crystal & symmetry & system & method & remark & result & measured \\
\hline
ZnInAlTe₃Se & P1, triclinic & - & r2SCAN+rVV10 and r2SCAN & signs depend on the cell's orientation & piezoelectric stress coefficient (e11) -0.01 C/m²; piezoelectric stress coefficient (e12) 0.00 C/m²; piezoelectric stress coefficient (e13) 0.01 C/m²; piezoelectric stress coefficient (e14) -0.11 C/m²; piezoelectric stress coefficient (e15) 0.04 C/m²; piezoelectric stress coefficient (e16) -0.01 C/m² & - \\
Na₂H₂P₂O₆·6H₂O & C2/c, monoclinic & - & r2SCAN+rVV10 & - & mean phonon frequency (Na) 200 cm-1; mean phonon frequency (H) 1682 cm-1; mean phonon frequency (P) 590 cm-1; mean phonon frequency (O) 426 cm-1 & - \\
Zr₄BN & Imma, orthorhombic & - & DFT (r2SCAN) & - & plasma energy 2.6 eV; root mean square Fermi speed 0.37 ×10⁶ m/s; states of both spins at Fermi level 0.34 per eV per atom; electron phonon coupling lambda 0.20; transport electron phonon coupling 0.22; phonon energy below which half of the transport coupling lies 22 meV & - \\
AgGaTeSe & Cc, monoclinic & - & r2SCAN+rVV10 and r2SCAN & signs depend on the cell's orientation & piezoelectric stress coefficient (e31) 0.05 C/m²; piezoelectric stress coefficient (e32) -0.03 C/m²; piezoelectric stress coefficient (e33) 0.00 C/m²; piezoelectric stress coefficient (e35) 0.05 C/m² & - \\
melilite-type Ba₂ZnGe₂OS₆ & - & electrons as charge carriers & HSE06 + SOC & - & Seebeck coefficient at 900 K (doping 1e+18 per cm³) -493 μV/K; Seebeck coefficient at 900 K (doping 1e+19 per cm³) -299 μV/K; Seebeck coefficient at 900 K (doping 1e+20 per cm³) -139 μV/K & - \\
dicalcium manganate (Ca₂MnO₄) & Cmce, orthorhombic & - & r2SCAN+U and HSE06 & - & highest polar longitudinal frequency 826 cm-1 & - \\
CsVP₂S₇ & C2, monoclinic & - & r2SCAN and HSE06 & - & largest shear thickness coupling k2 7.0 %; largest clamped film e31f 0.37 C/m²; largest harvesting figure 1.3 GPa & - \\
AgNiAuO₄ & Imma, orthorhombic & temp. 300 K & r2SCAN+U & - & frequency below which heat is carried (50%) 41 cm-1; frequency below which heat is carried (90%) 184 cm-1 & - \\
TaMnCoAl & F-43m, cubic & temp. 300 K & DFT (r2SCAN) & - & frequency below which heat is carried (50%) 77 cm-1; frequency below which heat is carried (90%) 161 cm-1 & - \\
SiPN₃ & P2₁, monoclinic & - & DFT (r2SCAN) & signs depend on the cell's orientation & piezoelectric strain coefficient (d14) -0.9 pC/N; piezoelectric strain coefficient (d16) 0.5 pC/N; piezoelectric strain coefficient (d21) 0.2 pC/N; piezoelectric strain coefficient (d22) 0.0 pC/N; piezoelectric strain coefficient (d23) -1.1 pC/N; piezoelectric strain coefficient (d25) 0.1 pC/N & - \\
Ag₂Mn(BO₃)₂ & R-3, rhombohedral & - & r2SCAN+U & - & rms displacement along one axis at 0 K (Ag) 0.044 Å; rms displacement along one axis at 0 K (Mn) 0.036 Å; rms displacement along one axis at 0 K (B) 0.052 Å; rms displacement along one axis at 0 K (O) 0.056 Å & - \\
SrMg₂P₂ & P-3m1, trigonal & - & DFT (r2SCAN) & - & isochoric specific heat at 298 K 0.568 J/(g K) & - \\
NaCl-type rubidium bromide & - & holes in the valence band & HSE06 + SOC & - & Seebeck coefficient at 300 K (doping 1e+18 per cm³) 671 μV/K; Seebeck coefficient at 300 K (doping 1e+19 per cm³) 473 μV/K; Seebeck coefficient at 300 K (doping 1e+20 per cm³) 279 μV/K; Seebeck coefficient at 300 K (doping 1e+21 per cm³) 120 μV/K & - \\
MgMnInO₄ & P4₁22, tetragonal & temp. 300 K & r2SCAN+U & - & lattice thermal conductivity within one 100 nm grain (a) 8.2 W/(m K); lattice thermal conductivity within one 100 nm grain (b) 8.2 W/(m K); lattice thermal conductivity within one 100 nm grain (c) 6.0 W/(m K) & - \\
TlTbTe₂ & R-3m, rhombohedral & - & r2SCAN+rVV10 & - & rms displacement along one axis at 0 K (Tl) 0.045 Å; rms displacement along one axis at 0 K (Tb) 0.037 Å; rms displacement along one axis at 0 K (Te) 0.040 Å & - \\
ZnMnCr₂F₈ & C2/m, monoclinic & - & r2SCAN+U & - & rms displacement along one axis at 298 K (Zn) 0.094 Å; rms displacement along one axis at 298 K (Mn) 0.098 Å; rms displacement along one axis at 298 K (Cr) 0.091 Å; rms displacement along one axis at 298 K (F) 0.122 Å & - \\
SrPtIn2 & Cmcm & - & DFT (r2SCAN) & - & rms displacement at 298 K (In, a) 0.092 Å; rms displacement at 298 K (In, b) 0.112 Å; rms displacement at 298 K (In, c) 0.088 Å & - \\
BaPdIrO₆ & P312, trigonal & - & r2SCAN and HSE06 & - & static permittivity 13.9 & - \\
Ba₂GaSnP & P2₁/m, monoclinic & temp. 300 K & r2SCAN+rVV10 & - & frequency below which heat is carried (50%) 39 cm-1; frequency below which heat is carried (90%) 79 cm-1 & - \\
Sr₂ZrO₄ & Pbam, orthorhombic & temp. 300 K & DFT (r2SCAN) & - & lattice thermal conductivity within one 100 nm grain (a) 3.5 W/(m K); lattice thermal conductivity within one 100 nm grain (b) 3.4 W/(m K); lattice thermal conductivity within one 100 nm grain (c) 6.9 W/(m K) & - \\
barium manganite (BaMnO₃) & P6₃cm, hexagonal & - & r2SCAN+U and HSE06 & - & elastic constant (C11) 154 GPa; elastic constant (C12) 57.9 GPa; elastic constant (C13) 13.0 GPa; elastic constant (C33) 200 GPa; elastic constant (C44) 13.8 GPa & - \\
TeOF2 & P21 & - & r2SCAN+rVV10 and r2SCAN & - & elastic constant (C11) 47.0 GPa; elastic constant (C12) 22.3 GPa; elastic constant (C13) 19.9 GPa; elastic constant (C22) 37.7 GPa; elastic constant (C23) 21.6 GPa; elastic constant (C33) 54.9 GPa & - \\
afwillite (Ca₃Si₂O₆(OH)₂·2H₂O) & - & - & hybrid DFT (HSE06) & - & electronic permittivity 2.61; refractive index 1.62; birefringence 0.016; reflectance below the gap 0.055; electronic polarisability 17.8 Å³ per formula unit & refractive index 1.62 (afwillite, powder, mean index) \\
Mo2BC & Cmcm & - & DFT (r2SCAN) & Its bands change steeply within kT of the Fermi level, as in a semimetal, so the values depend strongly on where the functional puts the bands' edges & resistivity rise at 300 K 0.37 % per K; resistivity at 77 K 7.7 μΩ cm; resistivity of 8nm wire along best of three axes at 300 K 49 μΩ cm; current weighted mean free path at 300 K 3.9 nm; Drude lifetime at 300 K 4.9 fs; electronic thermal conductivity by Wiedemann Franz at 300 K 17 W/(m K) & - \\